Calculated properties

Within HSE06 ΔSCF on r2SCAN+rVV10 geometries, a surface Al atom (bonded to 3 N and F; 1.8 Å below the adsorbate-free surface's top heavy atom) beside intact adsorbed InMe3 on AlN(0001) with 3/4 ML of F (1 ML = one per top-layer Al atom) (coverage 1.00 per nm²) (remark: its lab check passed, but had no case like this; the slab has an unscreened polarization field; partly dissociated, with a bond stretched by over 18%; the slab's own field lowers the top's lines by roughly 0.55 eV against the substrate's; at best metastable, as a reacted form is lower; a bond of the surface opens) is found to have a core-level Al 2p3/2 binding-energy shift (relative to the substrate's own line) of 0.92 eV.

An Al atom (in C4H10AlO2; bonded to 2 O, and to 3 O of the surface) of the adsorbed product of the step O-AlMe(OiPr)* + H2O2 → O-Al(OMe)(OiPr)* + H2O (earlier: AlMe2(OiPr) monomer binds at O-H and loses Me as CH4) on hydroxyl-covered (0001) face of alpha-Al2O3 bearing 15.3 bridged OH groups per square nanometre (coverage 0.73 per nm²) was studied in PBEsol ΔSCF on r2SCAN+rVV10 geometries (remark: its lab check passed, but had no case like this; the product may have lower forms), where its core-level Al 2p3/2 binding-energy shift (relative to the substrate's own line) equals 0.18 eV.